amorphous In-Zn mixed oxide with a molar In-to-Zn ratio of 1:1, O atom (neighbours Zn at 2.01 Å (which has 4 O), In at 2.12 Å (5 O), In at 2.24 Å (5 O)), defect-free, quenched sample 1, 1 eV broadening, energy scale calibrated to ZnO's measured peak by LAK with a full core hole on r²SCAN geometries (remark: not checked against measurements; a learned potential made the glass) => peak cross-section of the O K-edge absorption (1st of 2 peaks) 1.01 Mb, peak cross-section of the O K-edge absorption (2nd of 2 peaks) 0.59 Mb
reaction Ru(C2H5)Cp(CO)2* → Ru(CH3CH)Cp(CO)2* + H* on Ru(0001) precovered with 7.5 H per nm², 1.59 nm² cell by rev-vdW-DF2 => C-H distance in the transition state (breaking bond) 1.48 Å, magnitude of the transition state's imaginary frequency (rigid slab) 705 cm-1, net Bader charge on the adsorbate in the transition state -0.82 e, zero-point correction to the forward barrier -0.18 eV
4H-SiC(0001) that is otherwise covered with H, reaction NH3(g) → NH2* + H* (dissociative adsorption) at two neighbouring top atoms (bare Si and bare Si), 0.98 nm² cell by r²SCAN+rVV10 (remark: its electronic state is in doubt) => zero-point correction to the transition-state energy (relative to the separated reactants) 0.00 eV, zero-point correction to the adsorption energy before reaction 0.13 eV, zero-point correction to the reaction energy (from the separated reactants to the product) 0.03 eV
Cu on the Co site at the coincidence interface between B20 CoSi(001) and Ti-terminated TiN(111), most stable site, one solute atom per 1.15 nm², matched at 6:15 surface cells, rotated by 0°, TiN strained by 1.5% and -2.4% by r2SCAN (remark: an idealized interface, with no sites tried inside the TiN; the host has moments that may be an artifact; the interface was relaxed in a higher electronic state) => shortest Cu-Si distance from the solute 2.41 Å, shortest Cu-Co distance from the solute 2.57 Å, shortest Cu-Ti distance from the solute 2.85 Å, Bader charge of the Cu solute -0.12 e, Hirshfeld magnetic moment of the Cu solute 0.00 μB, Voronoi volume of the Cu solute 13.2 Å³
unsupported (001) nanosheet comprising 6 cationic layers of t-HfO2 (P42/nmc), indexed on a 3.6 × 3.6 × 5.2 Å cell, with 2 HCl taken up on each face per 25 Å² cell by LDA on r²SCAN+rVV10 geometries (remark: not checked against measurements; sensitive to the arrangement of H) => magnitude of the difference between its faces' vacuum levels 0.00 eV
amorphous In-Zn oxide (In:Zn = 1:3), Zn atom (bonded to 4 O; 3.98 Å from the defect) at interstitial H (charge -1; as H on metal; nearest metals Zn at 1.6 Å, Zn at 1.8 Å, Zn at 1.8 Å, Zn at 2.5 Å and Zn at 3.3 Å) by HSE06 on r²SCAN geometries (remark: such values missed their lab check; a learned potential made the glass; usually not the lowest form at this charge) => quadrupole coupling C_Q of ⁶⁷Zn 23.7 MHz
V(NEtMe)4 adsorbed on hydroxylated α-Al2O3(0001), with 15.3 bridging OH per nm², coverage 0.73 per nm², intact by r²SCAN+rVV10 => shortest nonbonded distance from adsorbate H to surface O 2.39 Å, largest change in V-N bond length on adsorption 0.016 Å
N(CH3)3 adsorbate on Cu(111) by detailed balance with unit sticking on r²SCAN+rVV10//rev-vdW-DF2 (remark: the same calculation in rev-vdW-DF2 missed its lab check on binding energies) => log10 of the desorption rate constant in s⁻¹ (200 °C) 6.1, log10 of the desorption rate constant in s⁻¹ (300 °C) 7.9, log10 of the desorption rate constant in s⁻¹ (400 °C) 9.1
SiIN(C(CH3)(NCH(CH3)2))(CH(CH3)2)(ads) on Si-term. CoSi2(111) by RPBE//rev-vdW-DF2 (remark: the same calculation in rev-vdW-DF2 missed its lab check) => formation energy (against CH4(g), NH3(g), SiH4(g), HI(g) and H2(g)) 7.48 eV
interstitial H in amorphous In-Ga-Zn oxide (In:Ga:Zn = 1:3:6) by HSE06 (remark: a learned potential made the glass; not checked against measurements; the RPA puts such levels lower in energy; some of its traps are shallow in r2SCAN, and may ionise in a larger cell) => standard deviation over samples of the transition level (+1/-1, between each charge's most stable site) 0.25 eV
ZnO, complex of a Cu-for-Zn substitution and a N-for-O substitution, charge 0, spin 1, about C1 symmetry, nucleus: Cu with 1 N at 1.82 Å and 3 O at 1.98 to 2.02 Å, part of the defect and with the most spin by HSE06 (remark: transition-metal guests' couplings missed their lab check; the orbital term is left out, and may be large) => axial ⁶³Cu hyperfine coupling b (A∥ = a + 2b) 142 MHz
amorphous InGaZnO_x (In/Ga/Zn molar ratio 1/1/4), In atom (bonded to 5 O at 2.05 to 2.15 Å), defect-free, quenched sample 1 by r2SCAN (remark: such values missed their lab check, which had only other elements; a learned potential made the glass) => quadrupole coupling C_Q of ¹¹⁵In 209 MHz, field-gradient asymmetry η 0.15
beta-Ga2O3 (C2/m), vacancy of O, on the O site with 3 Ga neighbours at a mean 1.91 Å, net spin 0 μB at charge +2 and 1 μB at charge +1, in a metastable form at charge +2 by r2SCAN (remark: one charge is never the lowest (negative U); one vibration describes it poorly; from an extrapolated curve; such barriers missed their lab check, and real ones can be far lower) => classical capture barrier from the configuration-coordinate curves (electron capture at charge +2) 0.25 eV, Marcus capture barrier (electron capture at charge +2) 0.14 eV
m-phase Hf0.5Zr0.5O2 (P21/c), Mo dopant at 12.5% of cation sites, compensating cation vacancies at 6.25% of cation sites, stress-free, one quasi-random Zr14Hf12Mo4O64 cell by PBEsol (remark: not checked against measurements) => mean optical permittivity 5.43
gaseous BCl(AsH3), name: (arsine)chloroboron by binary-encounter-Bethe (BEB) theory on Hartree-Fock orbitals with an ωB97M-V threshold (remark: not checked against measurements) => total electron-impact ionization cross section at 70 eV 10.4 Å², total electron-impact ionization cross section at 100 eV 9.70 Å², total electron-impact ionization cross section at 200 eV 7.24 Å², total electron-impact ionization cross section at 500 eV 4.05 Å², total electron-impact ionization cross section at 1000 eV 2.41 Å²
low-density amorphous InGaZnO4 (5.53 g/cm³), O atom (neighbours Ga at 1.86 Å (which has 4 O), Zn at 2.01 Å (3 O), Zn at 2.04 Å (4 O), In at 2.56 Å (6 O); 2.45 Å from the defect) at an O vacancy (charge +2; the missing O was bonded to 2 Ga and 2 Zn; nearest metals Zn at 2.1 Å, Ga at 2.3 Å, Ga at 2.4 Å, Zn at 2.4 Å and Ga at 2.9 Å) by LAK on r²SCAN geometries (remark: such values missed their lab check; a learned potential made the glass) => quadrupole coupling C_Q of ¹⁷O 4.50 MHz, field-gradient asymmetry η 0.51
WC (P-6m2), unsupported (0001) film with a thickness of 0.43 nm, made, 3 atomic layers, both faces W-terminated, 300 K, current along [11-20] by r2SCAN (remark: not checked against measurements) => ballistic conductance per width (Fermi level shifted by -0.2 eV) 2.78 G₀/nm, ballistic conductance per width (Fermi level shifted by -0.1 eV) 2.75 G₀/nm, ballistic conductance per width (Fermi level shifted by +0.1 eV) 2.89 G₀/nm, ballistic conductance per width (Fermi level shifted by +0.2 eV) 4.53 G₀/nm
NiAl (Pm-3m) by r2SCAN (remark: not checked against measurements) => bulk ballistic conductance per area at 300 K (along [110]) 1.03 ×10¹⁵ S/m²
AlN(10-10), with one NH2 on each top Al and one H on each top N, band of the scissor of NH2 bonded to Al (one mode per cell) at the reacting site after the step N-H* + Hf(NEtMe)4 → N-Hf(NEtMe)3* + HNEtMe, 0.9 nm² cell by r²SCAN+rVV10 (remark: not checked against measurements; noisy force constants; the product may have lower forms) => infrared intensity (per cell, field normal to the surface) 7.0 km/mol
pristine C54-TiSi2(001), reaction [C6H5N]H* + Hf(NMe2)4 → [C6H5N]Hf(NMe2)3* + HNMe2 (Hf(NMe2)4 = tetrakis(dimethylamido)hafnium) at a full inhibitor layer of aniline (bound by aniline → C6H6N* + H*; 4.5 per nm²), less one molecule per cell,, 1.57 nm² cell by r²SCAN+rVV10 (remark: the slab has a lower form) => reacting H-N distance at the transition state (shorter of two) 1.27 Å, reacting H-N distance at the transition state (longer of two) 1.32 Å, reacting Hf-N distance at the transition state (shorter of two) 2.20 Å, reacting Hf-N distance at the transition state (longer of two) 3.76 Å
amorphous InGaZnO_x (In/Ga/Zn molar ratio 3/1/2), In atom (bonded to 5 O and 1 H; to 5 O without the defect; 1.83 Å from the defect) at an O vacancy holding one H (charge -1; as H on metal; the missing O was bonded to 3 In and 1 Zn; nearest metals Zn at 1.7 Å, In at 2.1 Å, In at 2.4 Å, In at 2.5 Å and In at 3.5 Å) by HSE06 on r²SCAN geometries (remark: such values missed their lab check, which had only other elements; a learned potential made the glass; it may ionize in a larger cell; metals trap two of the electrons, and in HSE06 such forms are almost never as stable as charge +1) => quadrupole coupling C_Q of ¹¹⁵In -202 MHz
SiH2N(CH3)2 adsorbed on Si-terminated Mo3Si(110) by RPBE//rev-vdW-DF2 (remark: the same calculation in rev-vdW-DF2 missed its lab check) => formation energy (against CH4(g), NH3(g), SiH4(g) and H2(g)) 1.23 eV
gaseous SiH(NHtBu)⁻, doublet, anion of: (tert-butylamido)hydridosilicon by ωB97X-D3(BJ) (remark: more diffuse functions might bind the anion more; the ion is at best metastable) => Si-H distance (center to ligand) 1.547 Å, Si-N distance 1.821 Å, H-Si-N angle 92 degrees
amorphous InGaZnO_x (In/Ga/Zn molar ratio 2/2/1), Ga atom (bonded to 5 O; 2.47 Å from the defect) at interstitial H (charge +1; as a hydroxyl; nearest metals Ga at 2.4 Å, In at 2.5 Å, Ga at 2.5 Å, Zn at 2.6 Å and Ga at 2.9 Å) by HSE06 on r²SCAN geometries (remark: such values missed their lab check; a learned potential made the glass) => quadrupole coupling C_Q of ⁷¹Ga 17.6 MHz
dissociative ionization of gaseous Mn(CO)3 to Mn(CO)2⁺ + CO + 2e⁻ by electron impact by CCSD(T)//ωB97X-D3(BJ) (remark: not checked against measurements; a large triples correction; spin-contaminated) => thermochemical threshold energy at 0 K 7.49 eV
the reaction SiH2I2* → SiHI2* + H* on Si-terminated tetragonal MoSi2(112) by rev-vdW-DF2 => Si-H distance in the transition state (breaking bond) 1.58 Å, magnitude of the transition state's imaginary frequency (rigid slab) 162 cm-1, net Bader charge on the adsorbate in the transition state -0.13 e, zero-point correction to the forward barrier -0.07 eV
the reaction SiH2F* → SiHF* + H* on Si-terminated MnP-type RhSi(011) (axes b < a < c) by harmonic transition-state theory on RPBE//rev-vdW-DF2 (remark: the saddle is mainly another motion than the bond's breaking) => log10 of the forward rate constant in s⁻¹ (200 °C) 11.4, log10 of the forward rate constant in s⁻¹ (300 °C) 11.7, log10 of the forward rate constant in s⁻¹ (400 °C) 11.9, log10 of the backward rate constant in s⁻¹ (300 °C, per site at unit coverages) 9.9
W(CO)6 on α-cristobalite SiO2(101) with 2.4 trimethylsiloxy and 2.4 OH groups per nm², coverage 0.61 per nm², intact by rev-vdW-DF2//r²SCAN+rVV10 (remark: not checked against measurements; one of several forms of this termination) => adsorption energy (negative if bound) -0.41 eV
zinc-blende GaP (F-43m), Ru on Ga's site, net spin 2 μB at charge -1 and 3 μB at charge -2 by DD-r²SCAN (remark: the spin is unsure; such values missed their lab check) => emission width at 0 K (electron capture at charge -1) 0.14 eV, emission width at 0 K (hole capture at charge -2) 0.15 eV
Al,Ce-codoped polar orthorhombic (Pca2_1) HfO2 with Al on 6.25% and Ce on 3.12% of the cation sites and compensating vacancies on 1.56% of the O sites, stress-free, one quasi-random Hf29Al2CeO63 cell, uniform polarization reversal with the polar and spacer layers swapping roles by r2SCAN (remark: not checked against measurements; another path to the same state is lower) => switching barrier 54.4 meV per formula unit
amorphous Ga-Zn mixed oxide with a molar Ga-to-Zn ratio of 1:1, Ga atom (neighbours O at 1.83, 1.84, 1.85 and 1.89 Å; nearest metal Zn at 3.00 Å; 3.2 Å from the defect) at interstitial H (charge 0; as H on metal; nearest metals Zn at 1.7 Å, Zn at 1.8 Å, Ga at 3.2 Å, Ga at 3.3 Å and Ga at 3.3 Å) by LAK on r²SCAN geometries (remark: a learned potential made the glass; the structure isn't a minimum in HSE06; the isotropic part lacks core polarization; this form is never the stable one in HSE06) => isotropic ⁶⁹Ga hyperfine coupling -30.4 MHz, principal ⁶⁹Ga hyperfine value (smallest in size) -29.0 MHz, principal ⁶⁹Ga hyperfine value (middle in size) -30.7 MHz, principal ⁶⁹Ga hyperfine value (largest in size) -31.4 MHz
surface step Si2H6(ads) → SiH3SiH2(ads) + H(ads) on CsCl-structured RuSi(110) with mixed Ru/Si termination by r²SCAN+rVV10//rev-vdW-DF2 (remark: not checked against measurements; an adsorbate has partly split; a bond is so stretched that an adsorbate may be little more than its pieces) => reaction energy (each species adsorbed separately) 0.19 eV